DFT results

Task: estimate the r2SCAN + spin-orbit coupling result for Cs2PdAt2Cl4 (space group I4/mmm).
Answer: r2SCAN gap with SOC 0.35 eV

Task: estimate the r2SCAN + spin-orbit coupling result for Na$_3$SnSiO$_7$B (space group P2$_1$/m, monoclinic).
Answer: r2SCAN gap with SOC 3.81 eV

Q: What does r2SCAN + spin-orbit coupling give for BeAgTlF$_4$ (space group P2$_1$/m, monoclinic)?
A: The r2SCAN gap with SOC is 3.11 eV.

Q: What does r2SCAN + spin-orbit coupling give for Nb$_2$BaO$_4$ (space group Pbcm, orthorhombic)?
A: The r2SCAN gap with SOC is 0.96 eV.

Task: estimate the r2SCAN + spin-orbit coupling result for SnCd$_3$Cl$_8$ (space group R-3m, rhombohedral).
Answer: r2SCAN gap with SOC 2.72 eV

Task: estimate the r2SCAN + spin-orbit coupling result for NbGaMg$_2$N$_4$ (space group Pmn2$_1$, orthorhombic).
Answer: r2SCAN gap with SOC 3.37 eV

Experimentally, TiS2 (CdI2 type, P-3m1) has a band gap of 0.3 eV (single crystal).
Q: What does r2SCAN + spin-orbit coupling give for TiS2 (space group I4/m)?
A: The r2SCAN gap with SOC is 0.51 eV.

Task: estimate the r2SCAN + spin-orbit coupling result for C$_9$H$_6$OS (space group Pc, monoclinic).
Answer: r2SCAN gap with SOC 2.89 eV